RPBE//rev-vdW-DF2 run on H2(ads) → 2 H(ads) on Ru(0001) with 6.9 preadsorbed Cl atoms per nm², A = 1.02 nm² (remark: not checked against measurements) finished: ΔEr (each adsorbed species calculated separately) = -0.22 eV
RPBE//rev-vdW-DF2 run on dissociation of adsorbed CCHCHCHCC into adsorbed CCCHCHCC and H on Rh(100) (remark: not checked against measurements) finished: ΔEr (each adsorbed species calculated separately) = 0.14 eV
r²SCAN+rVV10 run on Ge(111):H (1 H per top Ge), etch step (*Ge)GeCl3 → *GeCl + GeCl2(g) (GeCl2 leaving; once the site has reacted with 2 HCl), in-plane cell area of 1.25 nm² (remark: this method missed its lab check on desorption; may include the relief of strain in an etched pit) finished: ΔE_rxn (to separated products) = 0.97 eV
HSE06-D3(BJ)//r²SCAN+rVV10 with a ωB97M-V cluster correction run on β-Si3N4(0001) with a mixed termination of 6.0 NH2 nm⁻² and 6.0 NH nm⁻², etch step (*N)GeF3 + HF(g) → *NH + GeF4(g) (HF breaking the last Ge-N back bond; once the site has reacted with 2 HF; Ge in place of the reacting Si atom; the site also has a dative bond to *NH; the site also has a dative bond to *NH2), in-plane cell area of 1.50 nm² (remark: not checked against measurements; other bonds change too; the reference surface relaxed to a lower form) finished: overall reaction energy (isolated reactants to isolated products) = 0.62 eV
optB88-vdW//rev-vdW-DF2 run on the reaction cyclo[C(CH)CCCHCH]* → cyclo[CCCCHCH]* + CH* on Al-terminated D023-ZrAl3(110) (remark: not checked against measurements) finished: ΔEr (each adsorbed species calculated separately) = 0.47 eV
optB88-vdW//rev-vdW-DF2 run on SiCl2CH3(ads) → CH3(ads) + SiCl2(ads) on Mo/Si-terminated t-MoSi2(110) (remark: not checked against measurements) finished: ΔEr (each adsorbed species calculated separately) = 0.68 eV
optB88-vdW//rev-vdW-DF2 run on H loss from adsorbed CH3CH2I to give CH3CHI* and H* on Ir(111) after preadsorption of 1.9 C5H5 per nm², A = 1.61 nm² (remark: not checked against measurements; the layer has a lower arrangement that the search missed) finished: ΔEr (each adsorbed species calculated separately) = -0.09 eV
r²SCAN+rVV10 run on amorphous AlOF, ligand transfer F* + Ga(CH3)3 → CH3* + GaF(CH3)2, which hands CH3 to a top Al atom (originally bonded to 4 F and 2 O), 1.39 nm² cell (remark: not checked against measurements; one site of one small amorphous model; the ligand ends on another atom; the starting site has a lower form) finished: ΔEr from the lowest-energy bound state found to the separated products = 2.54 eV
ωB97M-V//r²SCAN+rVV10 run on ZnF2(110) + 1 ZnF2 unit, ligand transfer F* + Sn(acac)2 → acac* + SnF(acac), which hands acac to the added Zn atom (originally bonded to 5 F), cell area 1.65 nm² (remark: not checked against measurements) finished: overall reaction energy, separated reactants to separated products = -1.12 eV, energy of reaction from the isolated reactants to the adsorbed products, without desorption = -1.53 eV, desorption energy of the product molecule = 0.41 eV
rev-vdW-DF2 run on the reaction AlH3* + CuCl* → AlH3Cl* + Cu* on Al/Cu-terminated θ-CuAl2(101) (remark: this method puts whole depositions too far uphill) finished: ΔEr (each adsorbed species calculated separately) = 0.03 eV
r²SCAN+rVV10//rev-vdW-DF2 run on the reaction MoI4* + SiI3* → MoI3* + SiI4* on Si-terminated Mo5Si3(110) (remark: this method puts whole depositions too far uphill) finished: ΔEr (each adsorbed species calculated separately) = -2.00 eV
rev-vdW-DF2//r²SCAN+rVV10 run on (100) surface of Si0.5Ge0.5 in the 2×1 reconstruction with one F at each end of every dimer, etch step (*Ge)(*Si)(*SiF)GeF + F2(g) → (*Si)(*SiF)GeF2 + *GeF (F2 breaking the Ge-Ge back bond), initial Ge coordination: F 1.75, Si 2.40, Si 2.47, Ge 2.43 Å, 2.43 Å bond broken, cell area 1.22 nm² (remark: not checked against measurements; one random arrangement of the alloy) finished: energy of the product state with respect to the non-interacting reactants = -5.37 eV
optB88-vdW//rev-vdW-DF2 run on surface reaction RuCl2* + H* ⟶ RuCl* + HCl* on the Al/Ru-terminated RuAl(110) slab (remark: this method puts whole depositions too far uphill) finished: ΔEr (each adsorbed species calculated separately) = 1.36 eV
rev-vdW-DF2 run on dissociation of adsorbed cyclo[CH(SiI)CHCHCHCH] into adsorbed Cp and adsorbed SiI on Ni/Si-terminated NiSi(010), with axes b < a < c (remark: not checked against measurements) finished: ΔEr (each adsorbed species calculated separately) = -0.27 eV
RPBE//r²SCAN+rVV10 run on otherwise H-covered Si(001)-2×1, reaction PHC(CH3)3* → PH2* + CH2C(CH3)2(g) (β-hydride elimination; the group's β H atom goes to the P atom that bore the alkyl) at the two atoms of one dimer (Si-PHC(CH3)3 and Si-H), 2.36 nm² cell (remark: not checked against measurements) finished: ΔE_rxn (separated products) = 0.21 eV, reaction energy to the adsorbed products, before desorption = 0.41 eV, desorption energy E_des (gaseous product) = -0.20 eV
HSE06-D3(BJ)//r²SCAN+rVV10 with a ωB97M-V cluster correction run on amorphous SiO2 with 4.1 OH per nm², reaction O-H* + O-B(OiPr)2* → (O)2B(OiPr)* + iPrOH (later ligand exchange; following O-H* + B(OiPr)3 → O-B(OiPr)2* + iPrOH; the grafted B is bonded to one O of the surface), 1.45 nm² cell (remark: not checked against measurements; one patch of a glass that a learned potential made) finished: reaction energy to the separated products = 1.07 eV, reaction energy to the adsorbed products, before desorption = 0.63 eV, desorption energy of the gaseous byproduct = 0.43 eV